* CrB-type scandium monosilicide: vdW-DF3-opt2 near-Fermi-level density of states (DOS, window half-width ≈ 0.2 eV) 0.539 states/eV per atom, mean magnitude of the group velocity on the Fermi surface 4.159 10⁵ m/s
* LaP4ScY2 (space group P2/m, no. 10), Si substituting for P (next to 1 La, 2 Sc and 3 Y), 1 in 16: r2SCAN lattice parameter a 6.984 Å, lattice parameter b 4.044 Å, lattice parameter c 7.002 Å, mean dopant-site bond length (CN = 6) 2.899 Å, atomic volume change ΔΩ/Ω_0 0.478 %
* Ba2Rh (space group P42/mnm), (100) surface, 10.7 Å film: HSE06 (remark: doubtful: it includes the strain energy of another functional's geometry) surface formation energy 0.41 J/m2
* Heusler TiCo2Al (space group Fm-3m), W substituting for Ti, 12.5% W: r2SCAN near-Fermi-level density of states (DOS, window half-width ≈ 0.4 eV) 0.331 states/eV per atom, spin polarization around the Fermi energy 90.58 %, total spin magnetic moment of the cell 9.999 Bohr magnetons, maximum local spin moment 0.938 Bohr magnetons
* Pb4SeTe3 (space group Pmmm), Sb substituting for Pb (site 2 of 3), 1 in 16: PBEsol (remark: doubtful) substitutional energy 0.92 eV
* LaYO2Te (space group I4mm), (100) surface, 8.0 Å film: PBEsol ionisation energy 2.80 eV
* Nb2NiS6 (space group C2/m, no. 12), neutral vacancy on the S sublattice (next to 2 Nb and 1 Ni), 27-atom cell, from the pure elements: PET-MAD-S 1.6 (machine-learned potential) (remark: doubtful: it includes the strain energy of another functional's geometry) E_f 2.18 eV
* Ca5In4Zn (space group P4/mmm, no. 123): PET-OMat-S (machine-learned potential) (remark: doubtful: it relaxed to a cell whose proportions differ from the given one's by over 8%) compression modulus 32 GPa
* niobium mononitride (NbN) (space group P-62m, no. 189), Ta substituting for Nb (3-fold site), 1 in 18: r2SCAN substitutional energy -0.01 eV
* BrCl2RbSr(100) (space group P4/mbm, no. 127), 7.6 Å film: WC ionisation energy 6.54 eV
* Al6Co4NiPt (space group C2/m, no. 12): PET-OMat-S (machine-learned potential) speed of sound (shear waves, polycrystal) 2.870 km s⁻¹, Debye temperature from elastic constants 415.5 K
* Ba2CaSr (space group F-43m, no. 216): PBEsol heat of formation 0.02 eV/atom